First-principles data

orthorhombic TiEu2O5 by r2SCAN meta-GGA → ⟨V_Bader⟩(Eu) 15.2 Å^3, ⟨V_Bader⟩(Ti) 7.7 Å^3, ⟨V_Bader⟩(O) 14.9 Å^3
CaCo2GeN (Cmcm) by r2SCAN meta-GGA → ⟨V_Bader⟩(Ca) 11.8 Å^3, ⟨V_Bader⟩(Co) 12.7 Å^3, ⟨V_Bader⟩(Ge) 17.3 Å^3, ⟨V_Bader⟩(N) 13.0 Å^3
BiSn2Ba (#8) by r2SCAN+rVV10 → ⟨V_Bader⟩(Ba) 27.9 Å^3, ⟨V_Bader⟩(Sn) 33.0 Å^3, ⟨V_Bader⟩(Bi) 35.9 Å^3
SnPbPoSe (#160) by r2SCAN+rVV10 → ⟨V_Bader⟩(Pb) 27.5 Å^3, ⟨V_Bader⟩(Sn) 26.0 Å^3, ⟨V_Bader⟩(Po) 40.9 Å^3, ⟨V_Bader⟩(Se) 31.7 Å^3
ZrTlRbTe3 (#11) by r2SCAN+rVV10 → ⟨V_Bader⟩(Rb) 29.7 Å^3, ⟨V_Bader⟩(Tl) 31.3 Å^3, ⟨V_Bader⟩(Zr) 15.7 Å^3, ⟨V_Bader⟩(Te) 44.6 Å^3
ZnMg2Se2S (#36) by r2SCAN meta-GGA → ⟨V_Bader⟩(Mg) 6.7 Å^3, ⟨V_Bader⟩(Zn) 14.1 Å^3, ⟨V_Bader⟩(Se) 41.1 Å^3, ⟨V_Bader⟩(S) 33.5 Å^3
MnZnP2O7 (#2) by r2SCAN+U → ⟨V_Bader⟩(Zn) 9.1 Å^3, ⟨V_Bader⟩(Mn) 10.7 Å^3, ⟨V_Bader⟩(P) 2.7 Å^3, ⟨V_Bader⟩(O) 13.8 Å^3
Pt2MgCa8 (#12) by r2SCAN meta-GGA → ⟨V_Bader⟩(Ca) 20.2 Å^3, ⟨V_Bader⟩(Mg) 71.1 Å^3, ⟨V_Bader⟩(Pt) 60.0 Å^3